DFT results

When the intermediate in the aqueous cleavage of the Si-O bond of Si(OH)3-OAl(OH)3⁻ (a cluster model of a silicate of Al) by acid hydrolysis with H3O⁺ (3 further explicit waters, etchant at 1 mol/L, associative path; at this point: adduct) is calculated with B3LYP-D4/C-PCM, the interatomic distance r(Si-O) for the bond to the departing group is 1.779 Å. When gaseous MoO2Cl2(thf) (name: dichlorodioxo(tetrahydrofuran)molybdenum) is calculated with ωB97X-D3(BJ), the ZPE is 3.537 eV. We ran RPBE on an adsorbed niobium cluster of 6 atoms on clean ZrN(100) (non-reacted adsorption configuration) (remark: the same calculation in r2SCAN+rVV10 missed its lab check) and found that its relative energy of the upright or heaped isomer with respect to the flat-lying isomer is 0.93 eV. We ran harmonic transition-state theory on rev-vdW-DF2 on the reaction Ru(CH2CHCHCH2)(CO)3* → Ru(CO)3* + CH2CHCHCH2* on Ru(0001) precovered with 7.5 CO per nm² (1.59 nm² cell) (remark: this method missed its lab check on clean surfaces' barriers; the saddle has no imaginary mode on a rigid slab; may be too fast, as any rise to the separated fragments isn't counted) and found that its lg(k_fwd/s⁻¹) at 200 °C is -0.6, its lg(k_fwd/s⁻¹) at 300 °C is 1.9, its lg(k_fwd/s⁻¹) at 400 °C is 3.7 and its log10 of the reactive sticking coefficient at 300 °C, neglecting site blocking by the layer is 0.0. We ran ωB97X-D3(BJ) on the NiCl₂ + HBr → NiBrCl + HCl protolysis transition state in the gas phase (on the triplet potential energy surface) and found that its Ni-Cl distance (breaking bond) is 2.26 Å, its bond order (Mayer) of the Ni–Cl bond undergoing cleavage is 0.67, its H-Br distance (breaking bond) is 1.66 Å, its bond order (Mayer) of the H–Br bond undergoing cleavage is 0.51, its d(Ni–Br) of the forming bond is 2.43 Å and its MBO of the forming Ni–Br bond is 0.62. We ran r2SCAN on r2SCAN+rVV10 geometries on a surface Hf atom (bonded to 6 O, and to O of the adsorbate; 1.1 Å below the adsorbate-free surface's top heavy atom) beside intact adsorbed hexafluoroacetylacetone (enol) on bare monoclinic HfO2(001) (coverage 0.95 per nm²) (remark: the surface is metastable, as it has a lower form; at best metastable, as a reacted form is lower; a bond of the surface opens) and found that its ground-state q_Bader(Hf) is 2.65 e and its atoms-in-molecules (AIM) charge on Hf with the core vacancy present and its charge counted is 2.80 e. We ran r2SCAN+rVV10 on a two-layer ZrSSe on ZrSe₂ heterostructure in the AbC AcB stacking, with S-Zr-Se sequence from the bottom in the top layer (site order bottom to top, uppercase = anion, coherently strained layers) (remark: not checked against measurements) and found that its energy of the valence band top at the Gamma point measured from the vacuum level above is -5.976 eV, its contribution of layer 1 from the bottom to the valence band maximum is 99 %, its contribution of layer 2 from the bottom to the valence band maximum is 1 %, its E_CBM at M w.r.t. the vacuum above the top surface is -5.244 eV, its layer 1 character of the conduction-band minimum (bottom layer = 1) is 91 % and its layer 2 character of the conduction-band minimum (bottom layer = 1) is 9 %. When diamond (Fd-3m structure) in which tin substitutes for 0.781% of the carbon atoms (1.4×10²¹ impurities per cubic centimeter) (periodic dopants in the neutral charge state, lattice vectors of the r2SCAN-relaxed undoped host, spin-orbit effects omitted) is calculated with TASK on r2SCAN geometries (remark: the same calculation in HSE06 missed its lab check), the theoretical Δ(EC − EV) on doping for the host-like band edges is -0.391 eV. When a Tc_{Zr} center in baddeleyite (ZrO₂) (total spin moment of 1 μB in the -2 charge state and 2 μB in the -3 charge state) is calculated with DD-r2SCAN (remark: the spin is unsure; a lower electronic state was found; one charge is never the lowest (negative U); the host also self-traps holes; such values missed their lab check), the vertical emission energy for radiative capture of a hole by the defect in charge state -3 is 3.61 eV. When a Pd_{Si} center in β-Si₃N₄ in P6₃/m (charge -2, spin 1, about Cs symmetry, nucleus: Si with 4 N at 1.64 to 1.77 Å, 2.95 Å from the atom with the most spin, mean of 2 alike) is calculated with PBEsol on HSE06 geometries, the local spin population from Voronoi analysis is 0.015 electrons. We ran DD-PBE0 on HSE06 geometries on C_{O}-C_{O} in corundum (Al₂O₃) (charge 0, spin 1, about C1 symmetry, nucleus: Al with 5 O at 1.86 to 2.02 Å and 1 C at 2.05 Å, 2.95 Å from the atom with the most spin) and found that its ²⁷Al quadrupolar coupling constant is -5.09 MHz and its local spin population from Voronoi analysis is 0.081 electrons. We ran TASK on H interstitial close to the Ge(001)/Al₂O₃ interface (0.9 Å into the amorphous Al2O3 from interface 1, the upper (001) face of Ge against Al2O3, bonded to 1 O at charge +1, bonded to 1 O at charge -1) (remark: one site in one model; a metastable level in HSE06; includes a wider rearrangement of the stack; the H stays a proton, with its electrons on the stack's own atoms; the same calculation in HSE06 missed its lab check) and found that its ε(+1/0) − E_VBM, Ge is 0.57 eV. We ran r2SCAN molecular dynamics on a recoiling W atom in WSe2 (2H polytype, bonded to 6 Se, 150-atom cell at 0 K, at r2SCAN+rVV10's lattice, kicked about 3° off the line of one of its bonds, away from that neighbour, 42° from pointing at a bonded neighbour, 47° from the c axis, on a line that passes 1.4 Å from the Se atom 3.9 Å ahead) (remark: not checked against measurements; from the kinematics of one head-on collision with a free atom) and found that its E_min of H ions to transfer Ed (any surviving defect) is 1090 eV, its E_min of He ions to transfer Ed (any surviving defect) is 284 eV, its E_min of B ions to transfer Ed (any surviving defect) is 113 eV, its E_min of F ions to transfer Ed (any surviving defect) is 69.8 eV, its E_min of Ar ions to transfer Ed (any surviving defect) is 40.4 eV and its E_min of As ions to transfer Ed (any surviving defect) is 28.8 eV. When a short-circuited W(110)/Hf₀.₅Zr₀.₅O₂(001)/W(110) capacitor with a polar Pca2_1 film (8 cation planes thick, ordered alloy, bcc W strained to fit the film, abrupt single-domain model, polarization counted from cubic fluorite, with Ru in place of the metal of the electrode's first plane at its top interface, at the top electrode) is calculated with spin-polarized r2SCAN+rVV10 on geometries relaxed without spin (remark: the same calculation in r2SCAN+rVV10 missed its lab check; an electrode reconstructed; includes any change in the interface's bonding), the n-type SBH difference between polarization states (away from minus toward the electrode) is -0.53 eV. When inward migration of O at the (0001) surface of ferromagnetic Co (weakest-bound of 2 O adatoms per supercell (4.2 atoms/nm²), from its preferred subsurface site in the top 2.15 Å to its preferred site 2.15 to 4.3 Å below the surface, others still adsorbed) is calculated with RPBE + harmonic transition-state theory on rescaled rev-vdW-DF2 geometries and vibrations (remark: not checked against measurements; a lower route may have been missed), the log₁₀ rate constant (s⁻¹) at 200 °C is -1.9, the log₁₀ rate constant (s⁻¹) at 300 °C is 0.7 and the log₁₀ rate constant (s⁻¹) at 400 °C is 2.5. We ran PBEsol on HSE06 geometries on N on O's site next to Na on Mg's site in MgO in Fm-3m (charge 0, spin 1, about C2v symmetry, nucleus: Mg with 5 O at 1.99 to 2.09 Å and 1 N at 2.19 Å, 2.19 Å from the atom with the most spin) (remark: the isotropic part lacks core polarization) and found that its isotropic hyperfine constant a(²⁵Mg) is 0.30 MHz and its anisotropic ²⁵Mg hyperfine coupling constant b (A∥ = a + 2b) is -0.82 MHz. When the aqueous cleavage of the Si-Si bond of SiH-Si at a corner of a ten-atom cage cut from silicon and capped with H, as on a (111) face (a cluster model of silicon) by HF2⁻ with NH4⁺ (3 further explicit waters, etchant at 1 mol/L, its parts already together, associative path) is calculated with PBE0-D3(BJ)/SMD//B3LYP-D4 (remark: this method missed its lab check; the change with temperature is unreliable; rough, as its top isn't a saddle), the log₁₀(k_TST/s⁻¹) per bond (80 °C, [preassociated etchant] = 1 M) is -7.1. We ran DFT-r2SCAN on an O atom (bonded to 4 In; 3.48 Å from the defect) at interstitial H (charge +1; as a hydroxyl; nearest metals Zn at 2.4 Å, Zn at 2.6 Å, In at 2.7 Å, In at 2.9 Å and In at 2.9 Å) in amorphous In-Zn oxide (In:Zn = 2:1) (remark: such values missed their lab check; a learned potential made the glass) and found that its ¹⁷O quadrupole coupling constant (C_Q) is 2.19 MHz and its asymmetry parameter η of the electric field gradient tensor is 0.35. We ran DFT-HSE06 on V_O near the orthorhombic HfO₂(100)/amorphous SiO₂ interface (5.0 Å into the amorphous SiO2 from interface 1, total charge 0, reaction: Si-Si + H2 → Si-H + H-Si) (remark: one path at one site in one model; may include a change elsewhere in the stack; not checked against measurements) and found that its ΔE‡ (forward) is 2.11 eV, its reverse reaction barrier is 2.81 eV and its energy of reaction (final minus initial state) is -0.70 eV. We ran optB88-vdW//rev-vdW-DF2 on the step Si₃H₈* + Cl* → SiH₃SiH₂SiH₂* + HCl* on Si-terminated Mo₃Si(110) at a pre-existing Cl coverage of 8.9 per nm² (cell cross-section 1.35 nm^2) (remark: the same calculation in rev-vdW-DF2 missed its lab check on clean surfaces' barriers; the layer rearranges into a higher form than its reference, and a lower one may exist; the barrier may be too high, as the path starts above the reactants' lowest state) and found that its ETS − EIS, with the reactants adsorbed separately as the initial state is 3.79 eV. When R3m InGaZnO₄ with 2.78% of the O atoms replaced by Br (1.4×10²¹ cm⁻³) (Ga and Zn separated into different layers, periodic neutral dopants, 1Ga+3Zn neighbor site, undoped r2SCAN lattice parameters, site sym. m, w/o SOC) is calculated with TASK on r2SCAN geometries (remark: not checked against measurements), the valence-band shift ΔEv relative to the undoped crystal, aligned at the host cores is -0.181 eV, the VBM spectral weight is 83 %, the percentage contribution of bromine to the valence band maximum (VBM) is 2.6 %, the doping-induced conduction band edge shift (aligned at the host cores) is -0.076 eV, the spectral weight retained by the conduction band edge is 97 % and the Br-projected weight of the conduction-band edge is 0.8 %. When the reaction La-O + HCl → La-Cl + H-O of one molecule with one La-O bond in non-crystalline LaAlO₃ (one scissile bond of 2.28 Å selected for a low-lying transition state, with 6 O around the target La and 3 La around the leaving O, whose other bonds are at 103° and 114° to it) is calculated with r2SCAN on r2SCAN+rVV10 geometries (remark: the same calculation in r2SCAN+rVV10 missed its lab check on reaction energies; a learned potential made the glass; other bonds change too; the search is unsure in glasses with a metal; the molecule falls apart with no barrier; the attacked bond doesn't fully break), the energy change on reaction, starting from the free gas and the gas-free glass (negative when favoured) is -0.93 eV. When I migration by the interstitial mechanism in PtAl2 in Fm-3m (at rest I takes a site of Pt and pushes that atom out, under 1 bar each of HI and H2, as if the solution stayed dilute and no compound formed) is calculated with r2SCAN+rVV10 + harmonic transition-state theory on rescaled r2SCAN geometries and vibrations (remark: not checked against measurements; the lowest interstitial has a host atom off its site, which may take a high barrier to reach; in the undisturbed crystal it would dissolve less, bind to vacancies much more strongly and perhaps move faster), the log10 P (permeability in atoms/m/s, T = 100 °C) is -46.1, the log10 P (permeability in atoms/m/s, T = 400 °C) is -17.6 and the log10 P (permeability in atoms/m/s, T = 800 °C) is -4.3. We ran DFT-r2SCAN on an α-In₂Se₃-type monolayer of Ga₂Se₂Te (Se-Ga-Te-Ga-Se from the bottom) (relaxed from a polar starting structure with the fourfold-coordinated metal at the bottom and the sixfold-coordinated one on top) (remark: not checked against measurements; the polar form is unstable; another form is lower than the polar one) and found that its a is 3.879 Å.